First-principles data

Calculations on amorphous hafnium yttrium magnesium oxynitride (Hf0.62Y0.2Mg0.18O1.047N0.449) with r2SCAN+rVV10 (remark: a learned potential made the glass) yield a mean Born charge (Hf) of 4.64 e, a mean Born charge (Mg) of 2.14 e, a mean Born charge (N) of -3.11 e, a mean Born charge (O) of -2.53 e and a mean Born charge (Y) of 3.90 e.
With r2SCAN+rVV10, we obtain for a-Ti0.88Mg0.12O1.88 (remark: a learned potential made the glass) a mean Born charge (Mg) of 2.37 e, a mean Born charge (O) of -2.60 e and a mean Born charge (Ti) of 5.24 e.
Calculations on a-Ge0.38Se0.33Ga0.29 with r2SCAN+rVV10 (remark: a learned potential made the glass) yield a mean Born charge (Ga) of 2.26 e, a mean Born charge (Ge) of 0.30 e and a mean Born charge (Se) of -2.35 e.
With r2SCAN+rVV10, we obtain for a-Ti0.45Ta0.38Ba0.17O2.02 (remark: a learned potential made the glass) a mean Born charge (Ba) of 2.92 e, a mean Born charge (O) of -2.47 e, a mean Born charge (Ta) of 5.91 e and a mean Born charge (Ti) of 4.98 e.